First-principles data

r2SCAN gives Hf3ScN4 (Cmmm, #65) a K0 of 264 GPa. r2SCAN gives Hf5Te4 (I4/m, #87) a K0 of 83 GPa. r2SCAN gives Pd2LiSi (Fm-3m, #225) a K0 of 152 GPa. PBEsol gives Sc3S4 (Cmmm, #65) a K0 of 79 GPa. r2SCAN gives ordered K0.125Na0.375Li0.5O (P-3m1, #164) a K0 of 65 GPa. r2SCAN predicts that Nb2TaCs3O6F6 (Pc, #7) has a K0 of 56 GPa. As measured, SiO2 (P42/mnm) has a bulk modulus of 306 GPa (stishovite, adiabatic). r2SCAN gives stishovite (silicon(IV) oxide) (P42/mnm, #136) a K0 of 310 GPa. r2SCAN predicts that Al3Re2W2 (I4/mmm, #139) has a K0 of 234 GPa.